DFT results

Q: What does MGGAC give for GeSSe (space group Ima2)?
A: The electron effective mass m* is 0.59 m_0.

Task: estimate the r2SCAN result for α-magnesium pyrovanadate (space group P2<sub>1</sub>/c) (ε_[010] = -3%, uniaxial).
Answer: strain energy 4.796 meV atom⁻¹ and uniaxial normal stress (compression negative) -4.325 GPa